Calculated properties

[DFT (LDA)] polar orthorhombic (Pca21) Hf0.5Zr0.5O2 with Ba on 3.12% of the cation sites and compensating vacancies on 1.56% of the O sites, (111) film at +2% biaxial strain, one quasi-random Zr16Hf15BaO63 cell, uniform polarization reversal with oxygen crossing the cation planes, through Pbcm (remark: the same calculation in r2SCAN+rVV10 missed its lab check; real films switch at far lower fields): intrinsic coercive field for forward switching, from the steepest slope of the energy path = 17.6 MV/cm, backward-switching intrinsic E_c, from the steepest gradient of the energy–polarization path = 16.5 MV/cm
[DFT-PBEsol] polar orthorhombic (Pca21) ZrO2 with La on 3.12% of the cation sites and H on 1.56% of the anion sites, stress-free, one quasi-random Zr31LaO63H cell, uniform polarization reversal through the tetragonal structure (remark: the same calculation in r2SCAN+rVV10 missed its lab check; real films switch at far lower fields): intrinsic coercive field for forward switching, from the steepest slope of the energy path = 9.8 MV/cm, backward-switching intrinsic E_c, from the steepest gradient of the energy–polarization path = 8.9 MV/cm